First-principles data

Formula	Space group	Method	Elastic constant (C11) [GPa]	Elastic constant (C12) [GPa]	Elastic constant (C13) [GPa]	Elastic constant (C22) [GPa]	Elastic constant (C23) [GPa]	Elastic constant (C33) [GPa]
Y2CoFeO6	No. 12	r2SCAN+U	295	110	154	313	128	327